With PET-OMAD-S (machine-learned potential), we obtain for Mg4TaPN6 (Cm) (remark: without LO-TO splitting) a highest-frequency Γ mode without LO–TO splitting of 917 cm^-1.

Calculations on RuSn2 (I4/mcm) with hybrid DFT (HSE06) (remark: doubtful: it includes the strain energy of another functional's geometry) yield an E_form of -0.20 eV/atom.

With DFT (LDA), we obtain for RhZnAl4 (I41/amd) an E_form of -0.39 eV/atom.

Calculations on SrSiAs2 (I-42d) with AFQMC yield a cohesive energy of 3.776 eV/atom.